A neutral Ti vacancy in SrMg2Ti2O7 (space group Imm2) (24-atom cell) was studied in HSE06, where its computed widest gap in the density of states around EF equals 1.251 eV, its computed ε(lowest unoccupied) − ε(highest occupied) equals 0.000 eV, its total spin magnetic moment of the cell equals 4 μB and its maximum site-projected spin moment equals 0.787 μB.